We ran r2SCAN on YbAgO2 (space group R-3m) and found that its density of states within about 0.4 eV of the Fermi level is 2.188 states/eV per atom. When the (010) BaIn4Sb2 surface (space group C2/m) (t_film = 7.6 Å) is calculated with PBEsol, the density of states within about 0.2 eV of the Fermi level is 0.401 states/eV per atom. We ran r2SCAN on the (110) Nb3Ta8 surface (space group C2/m) (t_film = 13.3 Å) and found that its density of states within about 0.2 eV of the Fermi level is 1.205 states/eV per atom. When BF5Sr (space group Amm2) is calculated with PBEsol, the mean electron effective mass is 0.55 electron masses. When the neutral point defect V_O (site 2 of 3) in CaMoO5Si (space group C2/c) (32-atom simulation cell, with respect to the elemental phases) is calculated with PBEsol, the formation energy is 5.34 eV. We ran PBEsol on the point defect Ga_Al in AgAlScZn (space group F-43m) (1 in every 8 substituted) and found that its density of states within about 0.4 eV of the Fermi level is 0.320 states/eV per atom. When MoV3 (space group Fm-3m) is calculated with PBEsol, the density of states within about 0.2 eV of the Fermi level is 1.398 states/eV per atom and the mean Fermi velocity is 4.266 10⁵ m/s. When In3La3Zn8 (space group C2/m) is calculated with optPBE-vdW, the density of states within about 0.4 eV of the Fermi level is 0.548 states/eV per atom.